Crystal & System & Functional & Remark & 0 K thermochemical limit for the reaction [eV] \\
\hline
gas-phase ion-pair formation e⁻ + SiH3(vinyl) → SiH3⁻ + C2H3⁺ + e⁻ & - & PBE0-D3(BJ)//ωB97X-D3(BJ) & not checked against measurements & 11.32 \\
gas-phase dissociative electron attachment e⁻ + HNMe2 → CH2NHMe + H⁻ & parent molecule: dimethylamine & PBE0-D3(BJ)//ωB97X-D3(BJ) & not checked against measurements & 3.15 \\
Sn atom loss on electron ionization of gas-phase Sn(OAc) (giving rearranged OAc⁺ + 2e⁻) & - & ωB97M-V//ωB97X-D3(BJ) & not checked against measurements; an atom's spin-orbit lowering may be too small & 11.71 \\
gas-phase RuCl(CO)$_3$⁺ production via e⁻ + RuCl(CO)$_4$ → RuCl(CO)$_3$⁺ + CO + 2e⁻ & - & PBE0-D3(BJ)//ωB97X-D3(BJ) & not checked against measurements & 9.17 \\
reaction FeI$_2$(g) + e⁻ → FeI⁻(g) + I(g) & - & PBE0-D3(BJ)//ωB97X-D3(BJ) & not checked against measurements & 1.72 \\
gas-phase ion-pair formation e⁻ + AlMe2(vinyl) → AlMe2⁺ + C2H3⁻ + e⁻ & - & r2SCAN-D4//ωB97X-D3(BJ) & not checked against measurements & 9.42 \\
gas-phase ion-pair formation e⁻ + HfH(vinyl)3 → Hf(vinyl)3⁺ + H⁻ + e⁻ & - & CCSD(T)//ωB97X-D3(BJ) & not checked against measurements & 8.30 \\
reaction TiH$_2$F$_2$(g) + e⁻ → TiH$_2$F⁻(g) + F(g) & - & r2SCAN-D4//ωB97X-D3(BJ) & not checked against measurements & 5.23 \\
reaction WH$_2$F$_3$(g) + e⁻ → WH$_2$F$_2$⁻(g) + F(g) & - & PBE0-D3(BJ)//ωB97X-D3(BJ) & not checked against measurements; a ground state's spin is unsure & 3.76 \\
reaction IrClBr$_2$(g) + e⁻ → IrClBr⁻(g) + Br(g) & - & PBE0-D3(BJ)//ωB97X-D3(BJ) & not checked against measurements & -0.84 \\
dissociative electron capture by gaseous RuOF4 to give RuF4⁻ and atomic oxygen & - & ωB97M-V//ωB97X-D3(BJ) & not checked against measurements; unsure, as CCSD(T) disagrees & -1.37 \\
gas-phase dissociative ionization e⁻ + CdMe → Cd + CH3⁺ + 2 e⁻ & - & CCSD(T)//ωB97X-D3(BJ) & not checked against measurements & 10.16 \\
gas-phase dissociative ionization e⁻ + AuCl(CNMe) → Au(CNMe)⁺ + Cl + 2 e⁻ & CNMe: methyl isocyanide & PBE0-D3(BJ)//ωB97X-D3(BJ) & not checked against measurements & 11.13 \\
gas-phase dissociative ionization e⁻ + OtBu → tBu + O⁺ + 2 e⁻ & parent molecule: tert-butoxyl radical & ωB97M-V//ωB97X-D3(BJ) & not checked against measurements; unsure, as CCSD(T) disagrees & 17.76 \\
the gas-phase dissociative ionization e⁻ + SnMe3(SMe) → SnMe3 + SMe⁺ + 2 e⁻ & - & B2GP-PLYP-D3(BJ)//ωB97X-D3(BJ) & not checked against measurements & 12.23 \\
gas-phase dissociative electron attachment e⁻ + Zn(SiMe3)2 → Zn(SiMe3)⁻ + SiMe3 & - & B2GP-PLYP-D3(BJ)//ωB97X-D3(BJ) & not checked against measurements & 1.88 \\
the gas-phase dissociative electron attachment e⁻ + Ti(SH) → Ti⁻ + SH & - & PBE0-D3(BJ)//ωB97X-D3(BJ) & not checked against measurements & 3.12 \\
the gas-phase dissociative ionization e⁻ + Al(OiPr)3 → Al(OiPr)2 + OiPr⁺ (rearranged) + 2 e⁻ & - & PBE0-D3(BJ)//ωB97X-D3(BJ) & not checked against measurements & 10.38 \\
gas-phase dissociative electron attachment e⁻ + AsH2(iPr) → AsH2⁻ + iPr & - & ωB97M-V//ωB97X-D3(BJ) & not checked against measurements & 1.24 \\
the gas-phase dissociative electron attachment e⁻ + WSCl4 → WCl4 + S⁻ & - & PBE0-D3(BJ)//ωB97X-D3(BJ) & not checked against measurements & 1.93 \\
the gas-phase ion-pair formation e⁻ + CrO2H2 → CrO2H⁺ (rearranged) + H⁻ + e⁻ & - & CCSD(T)//ωB97X-D3(BJ) & not checked against measurements; some of this molecule's thresholds have a large triples correction; spin-contaminated & 9.23 \\
gas-phase ion-pair formation e⁻ + TiCp(OMe)3 → Ti(OMe)3⁺ + Cp⁻ + e⁻ & - & B2GP-PLYP-D3(BJ)//ωB97X-D3(BJ) & not checked against measurements & 7.79 \\
the gas-phase dissociative ionization e⁻ + nPrCOOH → CH2C(O)OH + C2H5⁺ + 2 e⁻ & parent molecule: butyric acid & B2GP-PLYP-D3(BJ)//ωB97X-D3(BJ) & this method's mean absolute error is over its lab check's limit & 11.61 \\
process WOI(g) + e⁻ → WI(g) + O⁺(g) + 2e⁻ & - & ωB97M-V//ωB97X-D3(BJ) & not checked against measurements & 21.17 \\
gas-phase dissociative electron attachment e⁻ + Ta(NtBu)(NMe2) → Ta(NtBu) + NMe2⁻ & - & B2GP-PLYP-D3(BJ)//ωB97X-D3(BJ) & not checked against measurements & 3.39 \\
gas-phase DI channel e⁻ + SiH$_3$(NiPr$_2$) → 2e⁻ + SiH$_2$(NiPr$_2$)⁺ + H & - & CCSD(T)//ωB97X-D3(BJ) & not checked against measurements & 9.74 \\
the gas-phase ion-pair formation e⁻ + tBu-amd → CH3CNC(CH3)3⁺ + NtBu⁻ + e⁻ & parent molecule: the neutral radical of the N,N'-di-tert-butylacetamidinato ligand & ωB97M-V//ωB97X-D3(BJ) & not checked against measurements & 8.14 \\
gas-phase dissociative electron attachment e⁻ + SiH3(tBu) → SiH2(tBu) + H⁻ & - & CCSD(T)//ωB97X-D3(BJ) & not checked against measurements & 3.21 \\
gas-phase ion-pair formation e⁻ + RuCpMe(CO)2 → RuMe(CO)2⁺ + Cp⁻ + e⁻ & - & B2GP-PLYP-D3(BJ)//ωB97X-D3(BJ) & not checked against measurements & 9.94 \\
gas-phase dissociative electron attachment e⁻ + SiCl3(OiPr) → SiCl2(OiPr) + Cl⁻ & - & ωB97M-V//ωB97X-D3(BJ) & not checked against measurements & 1.32 \\
reaction AlFI$_2$(g) + e⁻ → AlI$_2$⁻(g) + F(g) & - & PBE0-D3(BJ)//ωB97X-D3(BJ) & not checked against measurements & 3.63 \\
gas-phase DI channel e⁻ + MoF(OH) → 2e⁻ + Mo(OH)⁺ + F & - & PBE0-D3(BJ)//ωB97X-D3(BJ) & not checked against measurements & 12.84 \\